{"formula": "antifluorite Be₂Si", "case": "(001) in-plane biaxial strain of -1%", "xc": "LDA", "near-Fermi-level density of states (DOS, window half-width ≈ 0.2 eV) [states/eV per atom]": 0.130, "E(ε) − E(0) [meV per atom]": 0.966, "average in-plane stress (σxx + σyy)/2 (tensile > 0) [GPa]": -1.324}
{"formula": "B19 TiPd", "sg": "Pmma, orthorhombic", "case": "[010] axis strained uniaxially by +1.5%", "xc": "revPBE", "near-Fermi-level density of states (DOS, window half-width ≈ 0.2 eV) [states/eV per atom]": 1.272, "average Fermi velocity [10⁵ m/s]": 2.727}
{"formula": "CrBr₂", "sg": "P4₂/mnm, tetragonal", "case": "under 3 GPa", "xc": "LDA", "near-Fermi-level density of states (DOS, window half-width ≈ 0.2 eV) [states/eV per atom]": 0.321, "spin polarization near the Fermi level [%]": 100, "max. atomic spin moment ms [μ_B]": 4.027}
{"formula": "CsCl-type CuZr", "xc": "PBE", "near-Fermi-level density of states (DOS, window half-width ≈ 0.2 eV) [states/eV per atom]": 1.418, "average Fermi velocity [10⁵ m/s]": 2.832}
{"formula": "TaCd₃", "sg": "Pm3̄m, cubic", "case": "(001) in-plane biaxial strain of -0.5%", "xc": "PBE", "near-Fermi-level density of states (DOS, window half-width ≈ 0.2 eV) [states/eV per atom]": 0.390, "average Fermi velocity [10⁵ m/s]": 5.106, "E(ε) − E(0) [meV per atom]": 0.585, "average in-plane stress (σxx + σyy)/2 (tensile > 0) [GPa]": -0.710}
{"formula": "IrCu₂Al₆", "sg": "I4/mmm, tetragonal", "case": "under 3 GPa", "xc": "MS2", "near-Fermi-level density of states (DOS, window half-width ≈ 0.2 eV) [states/eV per atom]": 0.329}
{"formula": "VCoNiSi₆", "sg": "I4mm, tetragonal", "case": "(001) in-plane biaxial strain of +3%", "xc": "revTPSS", "near-Fermi-level density of states (DOS, window half-width ≈ 0.2 eV) [states/eV per atom]": 0.379}
{"formula": "FeCo₂NiB₂", "sg": "Cm, monoclinic", "case": "(010) in-plane biaxial strain of -1%", "xc": "PBEsol", "near-Fermi-level density of states (DOS, window half-width ≈ 0.2 eV) [states/eV per atom]": 1.017, "spin polarization near the Fermi level [%]": -44.54, "max. atomic spin moment ms [μ_B]": 1.806, "E(ε) − E(0) [meV per atom]": 2.153, "average in-plane stress (σxx + σyy)/2 (tensile > 0) [GPa]": -4.377}
{"formula": "RuCo₃Si₄", "sg": "R3, rhombohedral", "xc": "LDA", "near-Fermi-level density of states (DOS, window half-width ≈ 0.2 eV) [states/eV per atom]": 0.733, "spin polarization near the Fermi level [%]": -8.24, "max. atomic spin moment ms [μ_B]": 0.091}
{"formula": "Ni₃Cu₃Sn₂", "sg": "R3̄m, rhombohedral", "case": "under 10 GPa", "xc": "PBE", "near-Fermi-level density of states (DOS, window half-width ≈ 0.2 eV) [states/eV per atom]": 0.432}
{"formula": "TaMoSe₃Te", "sg": "P3m1, trigonal", "xc": "rVV10", "near-Fermi-level density of states (DOS, window half-width ≈ 0.2 eV) [states/eV per atom]": 0.493}
{"formula": "PdNi2", "sg": "Immm", "xc": "PBE", "near-Fermi-level density of states (DOS, window half-width ≈ 0.2 eV) [states/eV per atom]": 1.685, "average Fermi velocity [10⁵ m/s]": 2.352, "spin polarization near the Fermi level [%]": -82.39, "max. atomic spin moment ms [μ_B]": 0.806}